{"formula": "gaseous BCl(OH)2", "case": "name: chlorodihydroxyborane", "xc": "binary-encounter-Bethe (BEB) theory on G0W0 levels//ωB97X-D3(BJ)", "remark": "not checked against measurements", "electron energy at the peak of the ionization cross section [eV]": 84}
{"formula": "gaseous InOBr", "case": "name: bromooxoindium", "xc": "binary-encounter-Bethe (BEB) theory on G0W0 levels//ωB97X-D3(BJ)", "remark": "not checked against measurements", "electron energy at the peak of the ionization cross section [eV]": 75}
{"formula": "gaseous CH2=CMeCOOMe", "case": "name: methyl methacrylate", "xc": "binary-encounter-Bethe (BEB) theory on G0W0 levels//ωB97X-D3(BJ)", "remark": "not checked against measurements", "electron energy at the peak of the ionization cross section [eV]": 81}
{"formula": "gaseous SiMe3(iBu)", "case": "name: isobutyltrimethylsilane", "xc": "binary-encounter-Bethe (BEB) theory on G0W0 levels//ωB97X-D3(BJ)", "remark": "not checked against measurements", "electron energy at the peak of the ionization cross section [eV]": 70}
{"formula": "gaseous AlCl2(NMe2)", "case": "name: dichloro(dimethylamido)aluminium", "xc": "binary-encounter-Bethe (BEB) theory on G0W0 levels//ωB97X-D3(BJ)", "remark": "not checked against measurements", "electron energy at the peak of the ionization cross section [eV]": 70}
{"formula": "gaseous InCl2(OSiH3)", "case": "name: dichloro(siloxo)indium", "xc": "binary-encounter-Bethe (BEB) theory on G0W0 levels//ωB97X-D3(BJ)", "remark": "not checked against measurements", "electron energy at the peak of the ionization cross section [eV]": 74}
{"formula": "gaseous GaMe2(vinyl)", "case": "name: dimethyl(vinyl)gallium", "xc": "binary-encounter-Bethe (BEB) theory on G0W0 levels//ωB97X-D3(BJ)", "remark": "not checked against measurements", "electron energy at the peak of the ionization cross section [eV]": 72}
{"formula": "gaseous B(OH)3", "case": "name: trihydroxyborane", "xc": "binary-encounter-Bethe (BEB) theory on G0W0 levels//ωB97X-D3(BJ)", "remark": "not checked against measurements", "electron energy at the peak of the ionization cross section [eV]": 94}